First-principles data

Compound & Symmetry & Functional & Longitudinal speed of sound in a polycrystal [km/s] & Transverse speed of sound in a polycrystal [km/s] & Elastic Debye temperature [K] \\
\hline
rhombohedral Y$_{3}$SeS$_{2}$F$_{3}$ & R32, No. 155 & PBEsol & 5.823 & 3.131 & 405.9 \\
orthorhombic TaVNi$_{6}$ & Cmmm, No. 65 & PBEsol & 6.036 & 3.198 & 473.4 \\
cubic CoGaGe & F$\bar{4}$3m, No. 216 & SevenNet-l3i5 (machine-learned potential) & 4.329 & 1.717 & 234.0 \\
monoclinic Ti$_{2}$Ag$_{3}$ & C2/m, No. 12 & PBEsol & 4.606 & 2.212 & 290.6 \\
cubic Ti$_{3}$MgC & Pm$\bar{3}$m, No. 221 & PET-OMAD-S (machine-learned potential) & 7.891 & 4.572 & 613.6 \\
ScZrRuIr & F-43m & MACE-MPA-0 (machine-learned potential) & 5.116 & 2.696 & 347.3 \\
orthorhombic Ag$_{8}$CuNi & Cmmm, No. 65 & PBEsol & 4.163 & 1.952 & 262.6 \\
tetragonal ordered YTiSi$_{0.75}$Ge$_{0.25}$ & I4mm, No. 107 & PBEsol & 5.769 & 3.192 & 389.7 \\
RbKS & F-43m & PET-MAD-S 1.6 (machine-learned potential) & 3.522 & 1.839 & 184.9 \\
Sc4Si3Ge & Cm & PBEsol & 7.186 & 4.293 & 541.1 \\
monoclinic Mg$_{6}$Hf$_{2}$ZrIn$_{3}$ & C2/m, No. 12 & PBEsol & 4.637 & 2.729 & 327.8 \\
Ag3NbS2TeSe & Cm & PBEsol & 2.987 & 1.636 & 179.8 \\
cubic Li$_{3}$AsSe$_{4}$ & P$\bar{4}$3m, No. 215 & PBEsol & 3.267 & 1.582 & 184.8 \\
monoclinic Cd$_{6}$SeS$_{3}$Te$_{2}$ & C2, No. 5 & PBEsol & 3.655 & 1.687 & 185.9 \\
ZrTaMo2 & Fm-3m & PET-OMAD-S (machine-learned potential) & 4.327 & 1.605 & 210.7 \\
cubic Mg$_{3}$Te$_{2}$Cl$_{2}$ & I2$_{1}$3, No. 199 & PET-MAD-S 1.6 (machine-learned potential) & 3.649 & 1.718 & 196.6 \\
monoclinic In$_{4}$Ga$_{2}$AlAsSb$_{6}$ & Cm, No. 8 & PET-MAD-S 1.6 (machine-learned potential) & 3.818 & 2.119 & 223.0 \\
monoclinic ordered MoGe$_{0.5}$Si$_{1.5}$ & Cm, No. 8 & PBEsol & 7.965 & 5.040 & 690.7 \\
cubic NaKS & F$\bar{4}$3m, No. 216 & PET-OMAD-S (machine-learned potential) & 4.319 & 2.126 & 233.3 \\
monoclinic ordered BeZn$_{2}$SeTe$_{0.5}$S$_{1.5}$ & Cm, No. 8 & PBEsol & 5.097 & 2.798 & 343.3 \\
Mg3Y6Al2In & Immm & PBEsol & 4.921 & 2.867 & 325.5 \\
monoclinic ordered Zn$_{0.75}$Hg$_{0.25}$S$_{0.25}$Se$_{0.25}$Te$_{0.5}$ & Cm, No. 8 & PBEsol & 3.733 & 1.919 & 217.0 \\
orthorhombic Hf2MoCN2 & Imm2 & PBEsol & 6.258 & 3.522 & 521.9 \\
LiInC & F-43m & PET-OMat-S+D3(BJ) (machine-learned potential) & 5.639 & 3.468 & 486.7 \\